DFT results

We ran HSE06 on r2SCAN+rVV10 geometries on polar orthorhombic (Pca21) Hf0.5Zr0.5O2 with Er on 6.25% of the cation sites and compensating vacancies on 1.56% of the O sites (clamped to the polar phase's (111) plane at +2% biaxial strain, in its own lowest orientation, one quasi-random Hf15Zr15Er2O63 cell) (remark: not checked against measurements; 4f levels left out) and found that its highest filled level relative to the polar Pca21 film's (aligned at the anions) is 0.00 eV and its lowest empty level relative to the polar Pca21 film's (aligned at the anions) is 0.00 eV.
When Li on Al's site next to Li on Al's site in wurtzite AlN (space group P63mc) (charge -1, spin 1/2, about C1 symmetry, nucleus: Li with 4 N at 1.88 to 2.03 Å, part of the defect, 1.95 Å from the atom with the most spin) is calculated with hybrid DFT (HSE06) (remark: the ground state is unsure), the principal ⁷Li hyperfine value (smallest in size) is -0.73 MHz, the principal ⁷Li hyperfine value (middle in size) is -4.68 MHz and the principal ⁷Li hyperfine value (largest in size) is -10.1 MHz.
When the aqueous reaction of OH⁻ and N(CH₃)₄⁺ with Si(OH)₂F-NHSiH₃ (a model cluster for Si3N4) that breaks the Si–N bond (explicit solvation by 3 extra waters, 1 molar etchant in preassociated form, associative channel) is calculated with ωB97M-V/SMD//B3LYP-D4 (remark: this method missed its lab check), the electronic energy of the reactant complex relative to the separated reactants is -98.8 kJ/mol, the electronic energy of the first transition state relative to the separated reactants (Si-O forms and 2 H transfers) is -53.6 kJ/mol, the electronic energy of the first intermediate relative to the separated reactants (adduct) is -105.1 kJ/mol, the electronic energy of the second transition state relative to the separated reactants (H transfer) is -65.7 kJ/mol, the electronic energy of the second intermediate relative to the separated reactants (adduct) is -78.6 kJ/mol and the electronic energy of the third transition state relative to the separated reactants (H transfer) is -72.8 kJ/mol.
When gaseous In(NMe3) (name: (trimethylamine)indium) is calculated with PBE0-D3(BJ)//ωB97X-D3(BJ) (remark: not checked against measurements), the adiabatic electron affinity (the anion is in loosely held pieces) is 0.13 eV and the anion vertical detachment energy (the anion is in loosely held pieces) is 0.45 eV.
When P on Ge's site next to a vacancy of Ge in diamond-cubic Ge (space group Fd-3m) (at the measured lattice, charge 0, spin 1/2, about Cs symmetry) is calculated with hybrid DFT (HSE06) (remark: probably depends on the cell's size; sensitive to the k-mesh), the net spin on all the Ge atoms is 0.99 electrons and the net spin on all the P atoms is 0.01 electrons.
When atomic I adsorbed on Ir(111) precovered with 2.9 CH2CHCH2 per nm² (1.03 nm² cell) is calculated with rev-vdW-DF2, the shortest bond from adsorbate I to surface Ir is 2.77 Å.
We ran r2SCAN with half a core hole on an O atom (neighbours Zn at 1.94 Å (which has 4 O), Zn at 2.05 Å (4 O), In at 2.16 Å (6 O), In at 2.33 Å (6 O)) in amorphous indium-zinc oxide (2:1 In:Zn) (quenched sample no. 1, free of defects, convolved with a 1 eV broadening function, energies calibrated on the observed peak of ZnO) (remark: such values missed their lab check; a learned potential made the glass) and found that its onset of the O K-edge absorption (where the cross-section reaches 0.25 Mb) is 531.62 eV, its centroid of the O K-edge absorption (over 528 to 548 eV) is 538.30 eV, its peak energy of the O K-edge absorption (1st of 3 peaks) is 534.2 eV, its peak energy of the O K-edge absorption (2nd of 3 peaks) is 536.8 eV and its peak energy of the O K-edge absorption (3rd of 3 peaks) is 541.2 eV.
We ran RPBE//r2SCAN+rVV10 on the etch step CF3I(g) → CF3 (on 1 O) + I (on 1 Al), with the surface's O-Al and O-Al formed (CF3I breaking its C-I bond) on bare (0001)-oriented α-Al₂O₃ surface (cell area 1.37 nm²) (remark: not checked against measurements) and found that its adsorption energy before reaction (negative if bound) is -0.03 eV and its reaction energy (from the separated reactants to the product) is -0.44 eV.
We ran r2SCAN-D4/SMD//B3LYP-D4 on the aqueous cleavage of the Si-Ge bond of SiH2(GeH3)-GeH3 (a cluster model of SiGe) by F⁻ (2 further explicit waters, etchant at 1 mol/L, associative path) (remark: this method missed its lab check) and found that its Gibbs energy of the product complex relative to the separated reactants (25 °C) is -19.5 kJ/mol.
We ran r2SCAN + one-dimensional multiphonon theory with HSE06 coupling on Ti-site Zn (ZnTi) in anatase titanium(IV) oxide (space group No. 141) (total spin moment of 1 μB in the +1 charge state and 0 μB in the 0 charge state) (remark: the same atoms are lower as another defect; other routes probably dominate; such values missed their lab check badly, and real capture can be far faster) and found that its direct multiphonon capture cross-section at 300 K (electron capture at charge +1) is 3.5e-22 cm².
We ran DFT (r2SCAN) on an In atom (bonded to 6 O; 3.66 Å from the defect) at an O vacancy holding one H (charge -1; as H on metal; the missing O was bonded to 2 Ga and 1 Zn; nearest metals Ga at 1.5 Å, Ga at 1.5 Å, Zn at 2.1 Å, Zn at 3.5 Å and Zn at 3.6 Å) in amorphous multicomponent oxide with In, Ga and Zn cations in a mole ratio of 1:4:1 (remark: such values missed their lab check, which had only other elements; a learned potential made the glass; metals trap two of the electrons, and in HSE06 such forms are almost never as stable as charge +1) and found that its quadrupole coupling C_Q of ¹¹⁵In is 92 MHz and its field-gradient asymmetry η is 0.38.
We ran HSE06 on r2SCAN geometries on an O atom (bonded to 1 In and 2 Ga; 2.92 Å from the defect) at an O vacancy with one H 2.1 Å away (charge -1; as H on metal; the missing O was bonded to 1 In and 2 Ga; the metals nearest to the vacant site are Ga at 1.4 Å, In at 1.7 Å, Ga at 2.5 Å, Ga at 3.4 Å and Ga at 3.4 Å) in amorphous indium-gallium oxide (1:1 In:Ga) (remark: such values missed their lab check; a learned potential made the glass; the structure isn't a minimum in HSE06; metals trap two of the electrons, and in HSE06 such forms are almost never as stable as charge +1; the sign means little, as η is near 1) and found that its quadrupole coupling C_Q of ¹⁷O is 3.83 MHz.